Computed values

PET-OMat-S (machine-learned potential) gives Cu$_2$SSe [P3m1] (-1% biaxial strain in the (0001) plane) a ΔE vs. the undeformed cell of 2.149 meV per atom and an average in-plane normal stress (+ tensile, − compressive) of -1.884 GPa.
DFT-PBE gives GaAl$_2$As$_3$ [I$\bar{4}$m2] (+1% biaxial strain in the (001) plane) a ΔE vs. the undeformed cell of 1.483 meV per atom and an average in-plane normal stress (+ tensile, − compressive) of 1.030 GPa.
DFT-PBE gives GaAl [R$\bar{3}$m] (+3% biaxial strain in the (10-10) plane, other dimensions held) (remark: doubtful) a ΔE vs. the undeformed cell of 11.16 meV per atom.
PET-OMAD-S (machine-learned potential) gives Ge5Si [P-3m1] (-2% biaxial strain in the (0001) plane) a ΔE vs. the undeformed cell of 9.185 meV per atom and an average in-plane normal stress (+ tensile, − compressive) of -3.405 GPa.
PET-OMat-S (machine-learned potential) predicts that HfAuGa [P$\bar{6}$m2] (+4.5% biaxial strain in the (0001) plane) (remark: doubtful) has a ΔE vs. the undeformed cell of 31.24 meV per atom and an average in-plane normal stress (+ tensile, − compressive) of 7.031 GPa.
MEAM (force field) gives NiPt [P$\bar{6}$m2] (+1.2% uniaxial strain along [0001]) a ΔE vs. the undeformed cell of 1.337 meV per atom and a uniaxial stress (tension positive) of 2.691 GPa.
DFT-PBE predicts that Na$_2$TaNbO$_6$ [R3] (+1% biaxial strain in the (0001) plane) has a ΔE vs. the undeformed cell of 1.633 meV per atom and an average in-plane normal stress (+ tensile, − compressive) of 2.256 GPa.
GFN1-xTB (tight binding) gives Ga$_3$P$_2$As [Imm2] (-1.2% uniaxial strain along [001]) a ΔE vs. the undeformed cell of 0.688 meV per atom and a uniaxial stress (tension positive) of -0.798 GPa.
DFT (LDA) predicts that Cd$_2$Zn$_3$S$_3$Se$_2$ [R3m] (+1.5% uniaxial strain along [0001]) has a ΔE vs. the undeformed cell of 1.518 meV per atom and a uniaxial stress (tension positive) of 1.459 GPa.
PET-OMat-S (machine-learned potential) predicts that MgZn$_2$O$_3$ [Cm] (-1.6% biaxial strain in the (001) plane) has a ΔE vs. the undeformed cell of 4.003 meV per atom and an average in-plane normal stress (+ tensile, − compressive) of -3.305 GPa.
BLYP predicts that Mo$_7$CrN$_8$ [P3m1] (+2.4% biaxial strain in the (0001) plane) has a ΔE vs. the undeformed cell of 16.57 meV per atom and an average in-plane normal stress (+ tensile, − compressive) of 9.920 GPa.
DFT-PBEsol gives KMgP [P4/nmm] (-3% biaxial strain in the (110) plane) a ΔE vs. the undeformed cell of 11.56 meV per atom and an average in-plane normal stress (+ tensile, − compressive) of -2.664 GPa.
MACE-MPA-0 (machine-learned potential) predicts that LuFe$_2$O$_4$ [C2/m] (+2% biaxial strain in the (001) plane, other dimensions held) has a ΔE vs. the undeformed cell of 2.863 meV per atom and an average in-plane normal stress (+ tensile, − compressive) of 5.395 GPa.
DFT-r2SCAN predicts that InS [Pnnm] (+3% shear strain between [100] and [001]) has a ΔE vs. the undeformed cell of 1.386 meV per atom and a σ$_{shear}$ of 0.571 GPa.
rVV10 predicts that α-SnO (-1% biaxial strain in the (001) plane) has a ΔE vs. the undeformed cell of 1.840 meV per atom and an average in-plane normal stress (+ tensile, − compressive) of -1.593 GPa.
DFT-r2SCAN predicts that Mg$_2$ZnO$_3$ [P$\bar{3}$m1] (-0.8% biaxial strain in the (0001) plane) has a ΔE vs. the undeformed cell of 1.715 meV per atom and an average in-plane normal stress (+ tensile, − compressive) of -3.243 GPa.
PET-OMAD-S+D3(BJ) (machine-learned potential) gives SrLaGaO$_4$ [I4mm] (-1% uniaxial strain along [110]) a ΔE vs. the undeformed cell of 0.706 meV per atom and a uniaxial stress (tension positive) of -1.706 GPa.
DFT-PBEsol predicts that Ba2TiSnO6 [P4/mmm] (-0.5% biaxial strain in the (001) plane) has a ΔE vs. the undeformed cell of 0.798 meV per atom and an average in-plane normal stress (+ tensile, − compressive) of -1.668 GPa.
DFT-PBEsol predicts that Si$_5$Ge$_2$Sn$_3$ [Cm] (+1% biaxial strain in the (001) plane) has a ΔE vs. the undeformed cell of 1.705 meV per atom and an average in-plane normal stress (+ tensile, − compressive) of 1.193 GPa.
DFT-PBE gives SrTiO3 [Amm2] (+1.5% uniaxial strain along [001]) a ΔE vs. the undeformed cell of 1.294 meV per atom and a uniaxial stress (tension positive) of 2.469 GPa.
GFN1-xTB (tight binding) predicts that AlGa$_3$P$_4$ [P$\bar{4}$3m] (-1.2% biaxial strain in the (001) plane) has a ΔE vs. the undeformed cell of 2.158 meV per atom and an average in-plane normal stress (+ tensile, − compressive) of -1.324 GPa.
WC gives Rb$_2$FBr [P4/mbm] (+1% uniaxial strain along [100]) a ΔE vs. the undeformed cell of 0.237 meV per atom and a uniaxial stress (tension positive) of 0.262 GPa.
DFT-PBE predicts that GeSi$_5$ [I$\bar{4}$m2] (-1% biaxial strain in the (110) plane) has a ΔE vs. the undeformed cell of 2.173 meV per atom and an average in-plane normal stress (+ tensile, − compressive) of -1.651 GPa.
DFT-PBE predicts that SnGeSiN$_4$ [Pm] (+1% biaxial strain in the (001) plane) has a ΔE vs. the undeformed cell of 2.119 meV per atom and an average in-plane normal stress (+ tensile, − compressive) of 2.668 GPa.